Simulation summary

| formula | case | functional | result |
|---|---|---|---|
| [SbCl5]2- (solvent: water) | square pyramidal, singlet | B3LYP-D4/C-PCM with no outer waters | zero point energy EZP 9.6 kJ/mol; number of atoms directly bonded to the antimony atom 5 |
| [ZrCl6]2- (solvent: water) | singlet with an octahedral ligand arrangement | B3LYP-D4/C-PCM with no outer waters | zero point energy EZP 15.8 kJ/mol; harmonic vibrational wavenumber of the in-phase Zr–ligand stretch 305 cm^-1; number of atoms directly bonded to the zirconium atom 6 |
| [ScF6]3- (solvent: water) | singlet with an octahedral ligand arrangement | B3LYP-D4/C-PCM with no outer waters | zero point energy EZP 24.1 kJ/mol; harmonic vibrational wavenumber of the in-phase Sc–ligand stretch 449 cm^-1; number of atoms directly bonded to the scandium atom 6 |
| aqueous [AgI2]⁻ | linear, singlet | B3LYP-D4/C-PCM with no outer waters | zero point energy EZP 2.4 kJ/mol; harmonic vibrational wavenumber of the in-phase Ag–ligand stretch 113 cm^-1; number of atoms directly bonded to the silver atom 2 |